DFT results

Formula  Space group  Case  Theory  Remark  Result
the reaction Al(CH3CH(CH2)CH3)3* + TiI4* → Al(CH3CH(CH2)CH3)3I* + TiI3* on Al-terminated γ-TiAl(110)  -  -  harmonic transition-state theory on rev-vdW-DF2  this method missed its lab check on barriers; the program warned about an electronic state; close to its periodic image, so may depend on the cell's size; only an estimate, as no saddle converged  log10 kb (s⁻¹ per site, unit coverages) at 300 °C -0.7
CH₂CHCH₂-precovered Mo(110) (2.7 CH₂CHCH₂ per nm²) with adsorbed NH₂NH  -  surface cell area 1.12 nm²  RPBE//rev-vdW-DF2  the same calculation in rev-vdW-DF2 missed its lab check on clean surfaces  formation energy (reference species: NH₃(g), H₂(g)) 1.13 eV; adsorption energy difference from the bare surface (positive if weaker) 0.57 eV
2H-MoS2  P63/mmc  Sb on Mo's site  HSE06 hybrid DFT  this method missed its lab check  most positive stable charge state 0.00 e; lower limit of the stable charge states -1 e
amorphous multicomponent oxide with In, Ga and Zn cations in a mole ratio of 2:1:1  -  O atom (bonded to 1 In and 2 Ga at 1.88 to 2.15 Å), quenched sample no. 5, free of defects  HSE06 on r2SCAN geometries  such values missed their lab check; a learned potential made the glass  nuclear quadrupole coupling constant C_Q of ¹⁷O 4.56 MHz
a-Si₃N₄ with 4.3 NH₂/nm² and 4.3 NH/nm²  -  F atom (bonded to Si; F-Si 1.62 Å) of intact adsorbed SiF4, adsorbed at a surface density of 0.86 × 10¹⁴ per cm²  r2SCAN ΔSCF on r2SCAN+rVV10 geometries  not checked against measurements; one small patch, and a learned potential made the glass; the surface is metastable, as it has a lower form; at best metastable, as a reacted form is lower  ΔBE(F 1s) vs. F bonded to Si in SiF₄(g) -4.44 eV; ΔBE_initial(F 1s) vs. F bonded to Si in SiF₄(g) -3.19 eV; final-state effect on the F 1s core-electron binding energy shift from F bonded to Si in gaseous SiF₄ -1.25 eV
dissociation of adsorbed CH₃C(CH₂)NH₂ into CH₂C(CH₂)NH₂* and H* on Si-terminated NiSi₂(111)  -  -  optB88-vdW//rev-vdW-DF2  not checked against measurements  reaction energy with each species adsorbed separately -0.29 eV
hydroxylated monoclinic ZrO2(-111), with 4.5 bridging OH per nm²  -  reaction Ru(EtCp)(NC4H4) → Ru(NC4H4)* + EtCp* (Ru(EtCp)(NC4H4) = (ethylcyclopentadienyl)(pyrrolyl)ruthenium), 1.33 nm² cell  HSE06-D3(BJ)//r2SCAN+rVV10  r2SCAN+rVV10 missed its lab check on barriers  transition-state energy relative to the adsorbed state 3.06 eV; TS energy relative to separated reactants 1.19 eV
InGaZnO₄ in a low-density amorphous state at 5.24 g/cm³  -  Zn atom (neighbours O at 1.99, 2.02, 2.06, 2.07 and 2.19 Å; nearest metal Ga at 2.63 Å), quenched sample no. 5, free of defects  HSE06 ΔSCF on r2SCAN geometries  not checked against measurements; a learned potential made the glass  Zn 2p core-level shift (CLS) from the mean Zn binding energy in the pristine film -0.04 eV